Within DD-RSH-CAM, Bi<sub>Ti</sub> in macedonite (PbTiO<sub>3</sub>) is found to have a distance between Bi and its nearest neighbor O in the +1 charge state of 1.97 Å, a Bi displacement from the ideal lattice site, charge state +1 of 0.14 Å, a distance between Bi and its nearest neighbor O in the -1 charge state of 2.16 Å and a Bi displacement from the ideal lattice site, charge state -1 of 0.18 Å.